Calculations on an initially bare Y₂O₃(111) slab in the bixbyite structure with 1.5 O/nm² removed and 2 Cl added in place of each (in-plane supercell area: 1.94 nm2) with HSE06//r2SCAN+rVV10 yield an Ev of the slab's upper half relative to E_vac of -7.63 eV and a LUMO level of the upper half of the slab relative to vacuum of -1.92 eV.
Calculations on H/Si₀.₅Ge₀.₅(100)-(2×1) (one H per dimer atom) + 0.8 O(ads) per nm² (in-plane supercell area: 1.23 nm2) with HSE06//r2SCAN+rVV10 (remark: a rebuilt layer, which a real surface needn't reach; one random arrangement of the alloy; r2SCAN+rVV10 missed its lab check on level shifts) yield an Ev of the slab's upper half relative to E_vac of -5.32 eV and a LUMO level of the upper half of the slab relative to vacuum of -3.35 eV.
With r2SCAN+rVV10, we obtain for 4H-SiC(0001), with one H on each top Si atom, after adsorbing 3.1 HF per nm² (in-plane supercell area: 0.98 nm2) (remark: a rebuilt layer, which a real surface needn't reach; on the hexagonally stacked one of this polytype's two terraces; this method missed its lab check on level shifts) an Ev of the slab's upper half relative to E_vac of -6.19 eV and a LUMO level of the upper half of the slab relative to vacuum of -3.48 eV.
Calculations on α-Al₂O₃(0001) following HBr adsorption on the bare surface to θ = 5.1 nm⁻² (in-plane supercell area: 1.37 nm2) with HSE06//r2SCAN+rVV10 yield an Ev of the slab's upper half relative to E_vac of -8.45 eV and a LUMO level of the upper half of the slab relative to vacuum of -2.23 eV.
With HSE06//r2SCAN+rVV10, we obtain for Si(110), with one H on each top Si atom, after replacing 9.6 H per nm² by Cl (1.25 nm² cell) (remark: r2SCAN+rVV10 missed its lab check on level shifts) an Ev of the slab's upper half relative to E_vac of -6.36 eV and a LUMO level of the upper half of the slab relative to vacuum of -4.79 eV.
With r2SCAN+rVV10, we obtain for hydroxylated rutile SnO2(110), with 4.7 terminal OH and 4.7 bridging OH per nm², after adsorbing 6.2 HCl per nm² (in-plane supercell area: 1.29 nm2) (remark: sensitive to the slab's thickness) an Ev of the slab's upper half relative to E_vac of -7.81 eV and a LUMO level of the upper half of the slab relative to vacuum of -6.33 eV.
With HSE06//r2SCAN+rVV10, we obtain for initially bare rutile TiO2(110), after adsorbing 5.2 HCl per nm² (1.15 nm² cell) (remark: a rebuilt layer, which a real surface needn't reach; sensitive to the slab's thickness) an Ev of the slab's upper half relative to E_vac of -8.18 eV and a LUMO level of the upper half of the slab relative to vacuum of -5.12 eV.
With r2SCAN+rVV10, we obtain for Br-substituted β-Ga₂O₃(010) (rearranged, initially clean, 2.9 O replaced per nm², 2 Br per replaced O) (in-plane supercell area: 1.37 nm2) (remark: a rebuilt layer, which a real surface needn't reach) an Ev of the slab's upper half relative to E_vac of -7.00 eV and a LUMO level of the upper half of the slab relative to vacuum of -4.09 eV.